Computed values

Formula, Space group, Case, Functional, Remark, Result, expt.
Cs2NiBr5, "I4mm, #107", -, HLE16, -, magnetic moment 0.12 μ_B/atom, -
HfMoAs, "P31m, #157", "V_Mo⁰, 27-atom supercell, referenced to the pure elements", hybrid DFT (HSE06), doubtful: it includes the strain energy of another functional's geometry, defect formation energy 1.26 eV, -
TiSn3S5Se3, "P1, #1", "V_S⁰ (site 5 of 5), 24-atom supercell, referenced to the pure elements", SevenNet-l3i5 (machine-learned potential), doubtful: it includes the strain energy of another functional's geometry, defect formation energy 1.01 eV, -
Mg2TeSO8, "P-4m2, #115", -, SevenNet-l3i5 (machine-learned potential), -, volume per atom 23.5 Å^3/atom, -
Pb7Se6Te, "R-3m, #166", "V_Pb⁰ (site 1 of 4), calculated in a cell of 42 atoms", r²SCAN+rVV10, -, calculated widest DOS gap near the Fermi level EF 0.688 eV; calculated energy separation between the highest filled and lowest empty states 0.000 eV, -
ordered InP0.5As0.25Sb0.25, "P-4m2, #115", "As_P⁰, 32-atom supercell, referenced to the pure elements", optB88-vdW, doubtful: it includes the strain energy of another functional's geometry, defect formation energy 0.04 eV, -
Rb2CaCl2I2, "I4/mmm, #139", "(100) surface plane, t_film = 13.3 Å", PET-MAD-S 1.6 (machine-learned potential), -, γ_surf 0.21 J m-2, -
WCr2, "P63/mmc, #194", "(10-10) surface plane, t_film = 4.1 Å", DFT (r2SCAN), -, E_vac − EF 4.65 eV, -
Ni2Al3, "I4/mmm, #139", -, DFT (r2SCAN), -, crystallographic density Dx 5.298 g/cm3; mean NN distance 2.457 angstrom; mean Ni–neighbor distance (12 nearest neighbors) 2.641 angstrom, Ni2Al3 (P-3m1): density 4.787 g/cm³ (X-ray)
YPd3Au4, "Immm, #71", -, TM, -, mean density of states in a window of roughly ±0.2 eV centred on EF 0.399 states/eV per atom, -
ZrPdAg, "P4/nmm, #129", "vanadium-on-Zr substitution, 1 out of 8", DFT (r2SCAN), -, substitution energy 1.09 eV, -
TiTaMo2Co12, P-6m2, "neutral Ta-on-Mo antisite, 48-atom cell, from the pure elements", DFT-PBEsol, -, defect formation energy -0.62 eV, -
ZrSnS4, C2/c, "sheet, 2 layers", rev-vdW-DF2, -, cleaving energy 0.30 J m-2, -
MgYSc2Cu4, R-3m, "neutral Y-on-Mg antisite, 32-atom cell, from the pure elements", hybrid DFT (HSE06), doubtful: it includes the strain energy of another functional's geometry, defect formation energy 0.47 eV, -
ordered Sb2Se1.5Te1.5, "Immm, #71", "(100) surface plane, t_film = 8.5 Å", DFT (r2SCAN), -, γ_surf 0.21 J m-2, -
Mn2Hg5, "P4/mbm, #127", "(100) surface plane, t_film = 9.7 Å", hybrid DFT (HSE06), -, magnetic moment 1.25 μ_B/atom, -